DFT results

bcc Na was studied in PBE, where its density of electronic states g(E) within roughly 0.2 eV on either side of the Fermi level equals 0.457 states/eV per atom, its ⟨vF⟩ equals 10.87 10⁵ m/s, its polycrystalline shear modulus in the Voigt-Reuss-Hill approximation equals 2.73 GPa, its VRH-averaged elastic modulus E equals 7.32 GPa, its C11 equals 8.60 GPa and its C12 equals 7.26 GPa. Experiment gives it a shear modulus of 2.53 GPa, a Young's modulus of 6.8 GPa (bcc, 298 K), a C11 of 7.3 GPa (cubic, single crystal, 298 K, adiabatic) and a C12 of 6.33 GPa (single crystal, 298 K).
Within PBEsol, hexagonal CdIn₂GeO₆ in P-6m2, no. 187 (P = 2.5 GPa) is found to have a density of electronic states g(E) within roughly 0.2 eV on either side of the Fermi level of 0.087 states/eV per atom.
Within PBE, C15 NbCo₂ in Fd-3m, no. 227 (+3% biaxial strain parallel to (001), zero out-of-plane strain) is found to have a density of electronic states g(E) within roughly 0.2 eV on either side of the Fermi level of 1.688 states/eV per atom, a spin polarization around the Fermi energy of -12.00 %, a maximum local spin moment of 0.393 μB and a ⟨σ∥⟩ (tension positive) of 13.04 GPa.
Within r2SCAN, cubic TaRu₃ in Pm-3m, no. 221 is found to have a density of electronic states g(E) within roughly 0.2 eV on either side of the Fermi level of 1.057 states/eV per atom, a ⟨vF⟩ of 5.067 10⁵ m/s, a polycrystalline shear modulus in the Voigt-Reuss-Hill approximation of 136.6 GPa, a VRH-averaged elastic modulus E of 355.9 GPa, a C11 of 418.3 GPa and a C12 of 241.9 GPa.
Within r2SCAN, trigonal NbZr₂O₆ in P-3m1, no. 164 is found to have a density of electronic states g(E) within roughly 0.2 eV on either side of the Fermi level of 0.740 states/eV per atom.
Within PBEsol, rhombohedral SnTiC₂ in R-3m, no. 166 (P = 1.5 GPa) is found to have a density of electronic states g(E) within roughly 0.2 eV on either side of the Fermi level of 0.212 states/eV per atom and a ⟨vF⟩ of 5.148 10⁵ m/s.
Within SCAN, rhombohedral AgAl in R-3m, no. 166 is found to have a density of electronic states g(E) within roughly 0.2 eV on either side of the Fermi level of 0.328 states/eV per atom and a ⟨vF⟩ of 9.308 10⁵ m/s.
Within r2SCAN, orthorhombic ordered NiGe₀.₅Si₀.₅ in Pmn2₁, no. 31 (+2% axial strain along [100] at fixed cross-section) is found to have a density of electronic states g(E) within roughly 0.2 eV on either side of the Fermi level of 0.265 states/eV per atom.
Within LAK, W3MoC4 in Amm2 (+0.75% uniaxial strain along [100]) is found to have a density of electronic states g(E) within roughly 0.2 eV on either side of the Fermi level of 0.136 states/eV per atom.
trigonal TaTi₂C₃ in P-3m1, no. 164 was studied in PBEsol, where its density of electronic states g(E) within roughly 0.2 eV on either side of the Fermi level equals 0.257 states/eV per atom, its Drude plasma energy ħω_p averaged over directions equals 5.253 eV, its in-plane Drude plasma frequency equals 5.130 eV, its unscreened plasma frequency along c equals 5.491 eV, its orientationally averaged ρλ figure of merit equals 11.88 10⁻¹⁶ Ω m² and its basal-plane resistivity scaling figure of merit (ρ0λ) equals 12.53 10⁻¹⁶ Ω m².
Within PBE, W2Ti2Si3Ge in Pm is found to have a density of electronic states g(E) within roughly 0.2 eV on either side of the Fermi level of 0.447 states/eV per atom.
Within PBE, tetragonal CsO₂ is found to have a density of electronic states g(E) within roughly 0.2 eV on either side of the Fermi level of 2.243 states/eV per atom, a ⟨vF⟩ of 0.838 10⁵ m/s, a Drude plasma energy ħω_p averaged over directions of 1.644 eV, an in-plane Drude plasma frequency of 1.258 eV, an unscreened plasma frequency along c of 2.223 eV and an orientationally averaged ρλ figure of merit of 15.50 10⁻¹⁶ Ω m².
Within PBE, orthorhombic Ag₅AuIn₂ in C222, no. 21 (remark: doubtful: the k-mesh, or the interpolation on it, may be too coarse) is found to have a density of electronic states g(E) within roughly 0.2 eV on either side of the Fermi level of 0.298 states/eV per atom.
Within PBE, rutile WO₂ in P4₂/mnm, no. 136 (biaxial ε∥ = +2.4%, (001) plane) (remark: doubtful) is found to have a density of electronic states g(E) within roughly 0.2 eV on either side of the Fermi level of 0.230 states/eV per atom.
Within PBE, B1 TiC (P = 6 GPa) is found to have a density of electronic states g(E) within roughly 0.2 eV on either side of the Fermi level of 0.147 states/eV per atom.
Within SCAN, tetragonal PbCdSe₂ in P4/mmm, no. 123 (P = 1.5 GPa) is found to have a density of electronic states g(E) within roughly 0.2 eV on either side of the Fermi level of 0.131 states/eV per atom.
Within PBE, Ta3NbC4 in R-3m (+3% biaxial strain in the (0001) plane, other dimensions held) is found to have a density of electronic states g(E) within roughly 0.2 eV on either side of the Fermi level of 0.357 states/eV per atom.
Within PW91, MnFe3N in P4/mmm is found to have a density of electronic states g(E) within roughly 0.2 eV on either side of the Fermi level of 0.930 states/eV per atom, a spin polarization around the Fermi energy of -39.34 % and a maximum local spin moment of 2.967 μB.
Co3Fe in Pm-3m was studied in PW91, where its density of electronic states g(E) within roughly 0.2 eV on either side of the Fermi level equals 1.011 states/eV per atom, its ⟨vF⟩ equals 3.202 10⁵ m/s, its spin polarization around the Fermi energy equals -70.05 % and its maximum local spin moment equals 2.679 μB.
Pt2Ga3Sn in R3m was studied in optB88-vdW, where its density of electronic states g(E) within roughly 0.2 eV on either side of the Fermi level equals 0.380 states/eV per atom.
orthorhombic MoAg in Cmmm, no. 65 (+2% [001] uniaxial strain) was studied in PBEsol, where its density of electronic states g(E) within roughly 0.2 eV on either side of the Fermi level equals 0.677 states/eV per atom, its ⟨vF⟩ equals 5.570 10⁵ m/s, its elastic strain energy equals 2.484 meV atom⁻¹ and its uniaxial tensile stress (negative in compression) equals 1.946 GPa.
Within PBEsol, B1 HfC (+1% biaxial strain parallel to (110), zero out-of-plane strain) is found to have a density of electronic states g(E) within roughly 0.2 eV on either side of the Fermi level of 0.144 states/eV per atom and a ⟨σ∥⟩ (tension positive) of 5.999 GPa.
cubic InS in Fm-3m, no. 225 was studied in LDA, where its density of electronic states g(E) within roughly 0.2 eV on either side of the Fermi level equals 0.512 states/eV per atom and its ⟨vF⟩ equals 7.569 10⁵ m/s.
orthorhombic TiWGe₂ in Pmm2, no. 25 was studied in RPBE, where its density of electronic states g(E) within roughly 0.2 eV on either side of the Fermi level equals 0.427 states/eV per atom and its ⟨vF⟩ equals 5.623 10⁵ m/s.
tetragonal LaAuSb₂ in P4/nmm, no. 129 was studied in r2SCAN, where its density of electronic states g(E) within roughly 0.2 eV on either side of the Fermi level equals 0.243 states/eV per atom, its polycrystalline shear modulus in the Voigt-Reuss-Hill approximation equals 26.01 GPa, its VRH-averaged elastic modulus E equals 69.54 GPa, its C11 equals 120.4 GPa, its C12 equals 51.89 GPa and its C13 equals 52.44 GPa.
monoclinic Au₃In₂Ag in C2/m, no. 12 (P = 6 GPa) was studied in PBEsol, where its density of electronic states g(E) within roughly 0.2 eV on either side of the Fermi level equals 0.274 states/eV per atom.
Within LDA, orthorhombic AsTaTe₄ in Cmmm, no. 65 (P = 0.5 GPa) is found to have a density of electronic states g(E) within roughly 0.2 eV on either side of the Fermi level of 0.409 states/eV per atom.
C15 ZrV₂ was studied in PBE, where its density of electronic states g(E) within roughly 0.2 eV on either side of the Fermi level equals 2.109 states/eV per atom.
hcp Cu in P6₃/mmc, no. 194 was studied in revPBE, where its density of electronic states g(E) within roughly 0.2 eV on either side of the Fermi level equals 0.328 states/eV per atom and its ⟨vF⟩ equals 9.741 10⁵ m/s.
tetragonal Nb₂CN in P4/mmm, no. 123 (shear strain of +1.5% between the [110] and [001] directions) was studied in PBEsol (remark: doubtful: the differences between the cells may be largely numerical noise or rounding), where its density of electronic states g(E) within roughly 0.2 eV on either side of the Fermi level equals 0.431 states/eV per atom.
Within r2SCAN, hexagonal CrNbS₄ in P-6m2, no. 187 (P = 6 GPa) (remark: doubtful) is found to have a density of electronic states g(E) within roughly 0.2 eV on either side of the Fermi level of 0.441 states/eV per atom.
Within SCAN, Mn6RuPd in P-6m2 is found to have a density of electronic states g(E) within roughly 0.2 eV on either side of the Fermi level of 1.093 states/eV per atom.